First-principles data

Task: estimate the r2SCAN+rVV10 result for a surface Ti atom (bonded to H and 8 Si, and to C and Al of the adsorbate; 0.1 Å above the adsorbate-free surface's top heavy atom) beside reacted AlMe2Cl (inserted into a surface bond) on bare (001) surface of C54-TiSi2 (coverage 0.64 per nm²) (remark: the thin slab distorts; the surface is metastable, as it has a lower form; other products may be lower).
Answer: d(Ti–H) 2.16 Å, smallest bond length d(Ti–Si) 2.54 Å, longest Ti–Si bond 2.92 Å, Ti(surface)-C(adsorbate) bond distance 2.60 Å and Ti(surface)-Al(adsorbate) bond distance 2.89 Å